Task: estimate the LAK result for V_Hg⁰ in Mg5Hg3 [P6_3/mcm] (32-atom cell).
Answer: density of states within about 0.4 eV of the Fermi level 0.293 states/eV per atom

Q: What does MACE-MPA-0 (machine-learned potential) give for CoTc [P4/mmm]?
A: The energy of mixing from Tc and Co in the Fm-3m structure is 15.18 meV/atom.

Task: estimate the DFT (PBE) result for P substituting for O (site 2 of 7) in ScInSiGeO7 [P1] (1 in 21).
Answer: substitution energy 5.12 eV

Task: estimate the r2SCAN meta-GGA result for Pb4SeS3 [Pm-3m].
Answer: volume 27.4 Å³ per atom

Measurements on Al0.5In0.5N (alloy, wurtzite, P63mc) find an optical gap of 2.56 eV (film, sputtered on sapphire, degenerate n-type 10^20-10^21 cm-3, Burstein-Moss shifted).
Q: What does HSE06 hybrid DFT give for a (110)-oriented surface of InAlN2 [I-42d] (8.3 Å film)?
A: The computed smallest direct gap is 2.147 eV.

Task: estimate the DFT (PBE) result for CsKAgGaF6 [F-43m] (remark: doubtful: the cell and its end members may not have kept one structure).
Answer: energy of mixing from Cs2AgGaF6 and K2AgGaF6 in the Fm-3m structure 5.112 meV/atom

Q: What does DFT-LDA give for V_N⁰ (site 1 of 2) in β-Si3N4 [P6_3/m] (42-atom cell, Si-rich) (remark: doubtful: it includes the strain energy of another functional's geometry)?
A: The defect formation energy is 3.88 eV.

Q: What does rev-vdW-DF2 give for a sheet of WMoS4 [Pmma] (2 layers)?
A: The ionization potential is 5.64 eV.

Task: estimate the PBE0 result for Al_Pb in Pb2ScTaO6 [Amm2] (1 in 6) (remark: doubtful).
Answer: computed widest gap near the Fermi level 2.460 eV

Task: estimate the r2SCAN meta-GGA result for V_C⁰ in Hf2TiCN2 [I4/mmm] (30-atom cell, from the pure elements).
Answer: defect formation energy 1.84 eV

Experiment gives SiO2 (amorphous) a mean surface energy of 0.259 J/m² (296 K, surface in air, HF solution calorimetry).
Q: What does WC give for a (001)-oriented surface of α-cristobalite SiO2 (5.3 Å film) (remark: doubtful: it includes the strain energy of another functional's geometry)?
A: The surface energy is 2.02 J/m².

Task: estimate the DFT (PBEsol) result for Ti2CN [R-3m].
Answer: density of states within about 0.4 eV of the Fermi level 0.317 states/eV per atom

Q: What does PBE+D3(BJ) give for a nanosheet of TiSSe [P6_3mc] (1 layer)?
A: The computed band gap is 0.48 eV.

Task: estimate the DFT-LDA result for a nanosheet of W2Se3Te [Pmn2_1] (2 layers) (remark: doubtful).
Answer: ionization potential 4.69 eV

Task: estimate the PBE+D3(BJ) result for a nanosheet of Hf3ZrS4Se4 [Pm] (1 layer).
Answer: cleavage energy 0.41 J/m²

Q: What does AM05 give for Si_Ga in CuPt-ordered InGaAs2 (1 in 7)?
A: The computed gap between filled and empty levels is 0.000 eV.